First-principles data

Task: estimate the r2SCAN result for Ti3MnRh2Al3 (P-62m).
Answer: energy of formation -0.65 eV/atom